First-principles data

oxygen-vacancy–nitrogen complex near the interface of an amorphous SiO₂ film on amorphous InGaZnO₄, 3.1 Å deep in a-InGaZnO₄, measured from interface 2 / r²SCAN (remark: one site in one model; a lower structure may be missing; not checked against measurements) / N binding energy at fixed charge state q = +2 (free-atom reference, positive = bound): 2.17 eV